First-principles data

Crystal, Symmetry, System, Functional, Remark, Result
"near-interface dangling-bond defect on a Si atom bonded to three O atoms, in SiO2 on (001) silicon (model 3)", -, "3.6 Å into the amorphous SiO2 from interface 2, total charge 0, reaction: Si• + H2O → Si-OH + H", r2SCAN+rVV10, one path at one site in one model; the bonds that change differ from those named; the products have a lower arrangement; not checked against measurements, final-state energy relative to the isolated neutral dangling bond and gas-phase H2O -0.89 eV
"step Rh(1,5-COD)(Cp)* ⟶ Rh(cyclo[CCHCHCHCH])(1,5-COD)* + H* on the (211) surface of Rh", -, "cod: 1,5-cyclooctadiene", rev-vdW-DF2, "this method missed its lab check; an adsorbate's ring lies on the surface, and has nearly left its metal", reaction barrier measured from the adsorbed reactant 0.47 eV
IrAl, Pm-3m, Br migration by the interstitial mechanism, r2SCAN + harmonic transition-state theory, "not checked against measurements; the real crystal is probably full of vacancies, unlike this ideal one; the small cell strains the interstitial, raising its energy; the small cell strains the saddle, raising its energy; the path seems to pass a lower site, so the real barrier is higher; most of the impurity would be trapped at vacancies, so a measured diffusivity would be lower", log10 of the diffusion coefficient in m²/s at 100 °C -21.6; log10 of the diffusion coefficient in m²/s at 400 °C -15.3; log10 of the diffusion coefficient in m²/s at 800 °C -12.4; diffusion activation energy Q (from the slope of the Arrhenius plot at 400 °C) 1.05 eV; base-10 logarithm of the Arrhenius prefactor for diffusion in m²/s at 400 °C -7.5
SiO2/Si0.75Ge0.25(001) strained to Si, -, "Si atom (bonded to 1 O at 1.64 Å, 2 Si at 2.33 to 2.35 Å and 1 Ge at 2.39 Å; bonded to the added O; 1.0 Å into the Si0.75Ge0.25 from the interface) at a Si dangling bond (backed by two Si and one Ge, a model of the Pb1 centre) with added OH (charge 0; 0.2 Å into the amorphous SiO2 from the interface) in a stack", HSE06 ΔSCF, atoms' shifts narrowly missed their lab check; one small model of the interface; the alloy is an ordered stand-in; the frozen core made Si's shifts 12% too large in test molecules, Si 2p BE shift (reference: mean line position inside defect-free Si0.75Ge0.25) 0.65 eV
clean Pd(111) single-crystal surface, -, "ordered monolayer of the carboxylic acid C11H5F17O2 (R-COOH → RCOO* + ½ H2, R = 1H,1H,2H,2H-perfluorodecyl)", r2SCAN+rVV10 on rev-vdW-DF2 geometries, "this kind of calculation missed its lab check; r2SCAN+rVV10's magnetism here may be an artefact; at one density or more, without spin, though the layer may be magnetic", "surface coverage that minimizes the energy per molecule (out of 2.54, 3.05 and 3.81) 3.05 molecules/nm²"
gaseous TeHI, -, name: hydridoiodotellurium, binary-encounter-Bethe (BEB) theory on Hartree-Fock orbitals with an ωB97M-V threshold, this method missed its lab check, peak total electron-impact ionisation cross-section 11.1 Å²
"Ru(0001), with a quarter layer of O in hcp hollows (2×2)", -, "band of the rock of CH3 bonded to C (mixed with the twist of CH2 bonded to C and Zn; the highest in wavenumber of 4 such; one mode per cell) at the reacting site after the step ZnEt2 → ZnEt* + Et*, 1.0 nm² cell", r2SCAN+rVV10, not checked against measurements; the product may have lower forms, surface-normal component of the infrared intensity per cell 0.0 km/mol
"initially bare cubic TaN(100), then modified (added O: 5.2 per nm²)", -, "recoil ejection of N from the surface, momentum imparted along the outward normal to N lying 0.81 Å below the uppermost atom and held to the surface by 3 N-Ta bonds, 0.77 nm² surface cell at 0 K", r2SCAN molecular dynamics, "not checked against measurements; r2SCAN probably overstates the slab's magnetism; a weaker kick sends it skimming sideways, and might free it in the end", minimum recoil energy for ejection 9.88 eV; threshold recoil energy divided by the unrelaxed removal energy 1.23
the reaction C2H4* → CH2CH* + H* on Al/Cu-terminated θ-CuAl2(101), -, -, RPBE//rev-vdW-DF2, not checked against measurements, reaction energy for separately adsorbed reactants and products -0.04 eV
a-Al2O3/(-201) β-Ga2O3 heterostructure, -, Al atom (bonded to 5 O at 1.77 to 1.91 Å; 1.7 Å from the defect's centre; 4.1 Å into the amorphous Al2O3 from the interface) at an O vacancy (charge +2; 2.6 Å into the amorphous Al2O3 from the interface) in a stack, r2SCAN ΔSCF on HSE06 geometries, atoms' shifts narrowly missed their lab check; one small model of the interface; the glass has partly ordered; includes a wider rearrangement of the stack; the frozen core made Al's shifts 12% off in test molecules, Al 2p binding energy shift relative to the average inside the defect-free amorphous Al2O3 0.88 eV
non-crystalline In-Ga oxide of metal composition In:Ga = 1:1, -, "Ga atom (bonded to 4 O; 3.64 Å from the defect) at an O vacancy holding one H (charge +1; as H on metal; the missing O was bonded to 1 In and 2 Ga; nearest metals Ga at 1.9 Å, In at 2.2 Å, Ga at 2.4 Å, Ga at 2.9 Å and Ga at 3.5 Å)", r2SCAN, "such values missed their lab check; a learned potential made the glass; the sign means little, as η is near 1", C_Q(⁷¹Ga) 9.4 MHz; electric-field-gradient (EFG) asymmetry η 1
gas-phase dissociation Se(NHMe)(NEtMe)⁺ → Se(NHMe) + NEtMe⁺ (rearranged), -, -, ωB97M-V//ωB97X-D3(BJ), not checked against measurements; the ion is at best metastable, D(0 K) -0.22 eV